Computed values

## monoclinic Y$_{2}$Pt$_{2}$Cd [C2/m, no. 12]
HSE06 results
volume per atom: 21.8 Å^3/atom

## triclinic CaLaZnNbO$_{6}$ [P1, no. 1]
SevenNet-0+D3(BJ) (machine-learned potential) results
volume per atom: 12.6 Å^3/atom

## Ba2ZnF6 [P-3m1]
PBEsol results
volume per atom: 14.2 Å^3/atom

## orthorhombic NiZnAl [Imma, no. 74]
PET-OMat-S (machine-learned potential) results
volume per atom: 15.1 Å^3/atom